When K₃CrO₆H₆ (R3̄c, rhombohedral) is calculated with r²SCAN+U and HSE06, the frequency of the strongest IR mode is 443 cm⁻¹, the intensity of the strongest infrared line is 500 km/mol, the total IR intensity is 4469 km/mol and the maximum polar LO phonon wavenumber is 3789 cm⁻¹. When AlAsSe₃ (C2/m, monoclinic) is calculated with r²SCAN+rVV10 and r²SCAN, the frequency of the strongest IR mode is 273 cm⁻¹, the intensity of the strongest infrared line is 499 km/mol, the total IR intensity is 1216 km/mol and the maximum polar LO phonon wavenumber is 407 cm⁻¹. When BaAgC₂O₆ (C2/c, monoclinic) is calculated with r²SCAN and HSE06, the frequency of the strongest IR mode is 1274 cm⁻¹, the intensity of the strongest infrared line is 3731 km/mol, the total IR intensity is 9462 km/mol and the maximum polar LO phonon wavenumber is 1549 cm⁻¹. We ran r²SCAN+rVV10 and r²SCAN on rock salt caesium chloride (Fm3̄m, cubic) and found that its frequency of the strongest IR mode is 110 cm⁻¹, its intensity of the strongest infrared line is 160 km/mol, its total IR intensity is 160 km/mol and its maximum polar LO phonon wavenumber is 161 cm⁻¹. In experiments on CsCl (CsCl type, Pm-3m), the zone-centre LO phonon is 165 cm⁻¹ (infrared reflectivity oscillator fit). We ran r²SCAN+rVV10 and r²SCAN on RhTe6Br3 (R-3c) and found that its frequency of the strongest IR mode is 77 cm⁻¹, its intensity of the strongest infrared line is 699 km/mol, its total IR intensity is 1796 km/mol and its maximum polar LO phonon wavenumber is 207 cm⁻¹. We ran r²SCAN+U and HSE06 on cesium potassium molybdenum fluoride (Cs₂KMoF₆) (Fm3̄m, cubic) and found that its frequency of the strongest IR mode is 459 cm⁻¹, its intensity of the strongest infrared line is 1341 km/mol, its total IR intensity is 1881 km/mol and its maximum polar LO phonon wavenumber is 516 cm⁻¹. We ran DFT-r2SCAN on Ta₄Sr₃O₁₂F₂ (R3̄m, rhombohedral) and found that its frequency of the strongest IR mode is 310 cm⁻¹, its intensity of the strongest infrared line is 7565 km/mol, its total IR intensity is 32337 km/mol and its maximum polar LO phonon wavenumber is 755 cm⁻¹. We ran r²SCAN+U and HSE06 on barium iron oxide (Ba₂Fe₃O₈) (P1̄, triclinic) and found that its frequency of the strongest IR mode is 500 cm⁻¹, its intensity of the strongest infrared line is 2854 km/mol, its total IR intensity is 12380 km/mol and its maximum polar LO phonon wavenumber is 723 cm⁻¹. When calcium cadmium antimonide (CaCd₂Sb₂) (P3̄m1, trigonal) is calculated with r²SCAN+rVV10 and r²SCAN, the frequency of the strongest IR mode is 150 cm⁻¹, the intensity of the strongest infrared line is 857 km/mol, the total IR intensity is 1428 km/mol and the maximum polar LO phonon wavenumber is 194 cm⁻¹. We ran DFT-r2SCAN on magnesium hafnium oxide (Mg₆HfO₈) (Fm3̄m, cubic) and found that its frequency of the strongest IR mode is 342 cm⁻¹, its intensity of the strongest infrared line is 8152 km/mol, its total IR intensity is 9504 km/mol and its maximum polar LO phonon wavenumber is 698 cm⁻¹. When strontium tin phosphide (Sr₅Sn₂P₆) (Pbam, orthorhombic) is calculated with r²SCAN+rVV10 and r²SCAN, the frequency of the strongest IR mode is 209 cm⁻¹, the intensity of the strongest infrared line is 952 km/mol, the total IR intensity is 5815 km/mol and the maximum polar LO phonon wavenumber is 336 cm⁻¹. We ran DFT-r2SCAN on TbWO4Br (P-1) and found that its frequency of the strongest IR mode is 750 cm⁻¹, its intensity of the strongest infrared line is 1231 km/mol, its total IR intensity is 5077 km/mol and its maximum polar LO phonon wavenumber is 997 cm⁻¹. When cesium potassium titanium fluoride (Cs₂KTiF₆) (Immm, orthorhombic) is calculated with r²SCAN+U and HSE06, the frequency of the strongest IR mode is 491 cm⁻¹, the intensity of the strongest infrared line is 550 km/mol, the total IR intensity is 2277 km/mol and the maximum polar LO phonon wavenumber is 561 cm⁻¹. When Ca₃IrC₃N₃ (P6₃/m, hexagonal) is calculated with DFT-r2SCAN, the frequency of the strongest IR mode is 1751 cm⁻¹, the intensity of the strongest infrared line is 7342 km/mol, the total IR intensity is 11067 km/mol and the maximum polar LO phonon wavenumber is 1808 cm⁻¹. When cadmium hydroxide chloride (P6₃mc, hexagonal) is calculated with r²SCAN+rVV10 and r²SCAN, the frequency of the strongest IR mode is 725 cm⁻¹, the intensity of the strongest infrared line is 454 km/mol, the total IR intensity is 1328 km/mol and the maximum polar LO phonon wavenumber is 3717 cm⁻¹. We ran DFT-r2SCAN on ErSeO₃F (P2₁/c, monoclinic) and found that its frequency of the strongest IR mode is 747 cm⁻¹, its intensity of the strongest infrared line is 600 km/mol, its total IR intensity is 3276 km/mol and its maximum polar LO phonon wavenumber is 875 cm⁻¹. We ran DFT-r2SCAN on ZnBa₂TeO₆ (Fm3̄m, cubic) and found that its frequency of the strongest IR mode is 594 cm⁻¹, its intensity of the strongest infrared line is 2547 km/mol, its total IR intensity is 7006 km/mol and its maximum polar LO phonon wavenumber is 681 cm⁻¹. We ran DFT-r2SCAN on copper titanium telluride (Cu₄TiTe₄) (I4̄2m, tetragonal) and found that its frequency of the strongest IR mode is 277 cm⁻¹, its intensity of the strongest infrared line is 190 km/mol, its total IR intensity is 408 km/mol and its maximum polar LO phonon wavenumber is 285 cm⁻¹. We ran DFT-r2SCAN on TbScO3 (Pnma) and found that its frequency of the strongest IR mode is 345 cm⁻¹, its intensity of the strongest infrared line is 678 km/mol, its total IR intensity is 5143 km/mol and its maximum polar LO phonon wavenumber is 693 cm⁻¹. We ran DFT-r2SCAN on CaFe2O4-type magnesium aluminium oxide and found that its frequency of the strongest IR mode is 438 cm⁻¹, its intensity of the strongest infrared line is 1275 km/mol, its total IR intensity is 5340 km/mol and its maximum polar LO phonon wavenumber is 901 cm⁻¹. We ran DFT-r2SCAN on FeAsP (Pmn2₁, orthorhombic) and found that its frequency of the strongest IR mode is 304 cm⁻¹, its intensity of the strongest infrared line is 1138 km/mol, its total IR intensity is 3010 km/mol and its maximum polar LO phonon wavenumber is 486 cm⁻¹. We ran r²SCAN+U and HSE06 on Mn₃B₇O₁₃F (R3c, rhombohedral) and found that its frequency of the strongest IR mode is 932 cm⁻¹, its intensity of the strongest infrared line is 2717 km/mol, its total IR intensity is 20533 km/mol and its maximum polar LO phonon wavenumber is 1420 cm⁻¹. We ran DFT-r2SCAN on GaSO₄F (C2/c, monoclinic) and found that its frequency of the strongest IR mode is 1142 cm⁻¹, its intensity of the strongest infrared line is 1234 km/mol, its total IR intensity is 4453 km/mol and its maximum polar LO phonon wavenumber is 1271 cm⁻¹. When LaAsO₃ (P2₁/m, monoclinic) is calculated with DFT-r2SCAN, the frequency of the strongest IR mode is 630 cm⁻¹, the intensity of the strongest infrared line is 812 km/mol, the total IR intensity is 3802 km/mol and the maximum polar LO phonon wavenumber is 762 cm⁻¹.